Task: estimate the r2SCAN+rVV10//rev-vdW-DF2 result for Ir(CH3C(O)CC(CH3)O)(acac)2 adsorbed on Ir(211) (acac: acetylacetonate) (remark: the same calculation in rev-vdW-DF2 missed its lab check).
Answer: formation energy (against Ir(s), CH4(g), H2O(g) and H2(g)) 14.36 eV

Task: estimate the DFT-HSE06 result for the oxygen monovacancy in the near-interface region of nitrogen-incorporated SiO2 on the 4H-SiC polar faces (5.4 Å into the amorphous SiO2 from interface 2, the C face, (000-1), of 4H-SiC against nitrided SiO2, at a site bonded to 2 Si, Fermi level at the VBM of 4H-SiC, against O2 molecules) (remark: one site in one model; a lower state of another sort isn't counted; not checked against measurements).
Answer: formation energy (charge +1) 5.35 eV

Q: What does RPBE//rev-vdW-DF2 give for CH3C(C)CH3/β-Mo2N(001) (mixed Mo/N termination) (remark: the same calculation in rev-vdW-DF2 missed its lab check)?
A: The formation energy (against CH4(g) and H2(g)) is 3.72 eV.

Q: What does rev-vdW-DF2 give for CH3C(CH2)C(CH3)CH3 adsorbed on Ru(10-15) (remark: this method missed its lab check)?
A: The formation energy (against CH4(g) and H2(g)) is 2.60 eV.